DFT results

Formula	Space group	Functional	Remark	VRH shear modulus G [GPa]	Polycrystalline Young's modulus (Hill) [GPa]	Frequency of the highest optical mode at Γ in the computed cell [cm^-1]	Mixing energy relative to RbCuMnTe2 and RbCuMnS2 in the I-4m2 structure [meV/atom]	Isotropic Poisson ratio (VRH)	Longitudinal wave speed cL in a polycrystal [km s⁻¹]
Rb2Cu2Mn2Te3S	C2	PET-OMat-S (machine-learned potential)	not the ground state	10.32	26.86	260.7	10.92	0.301	2.735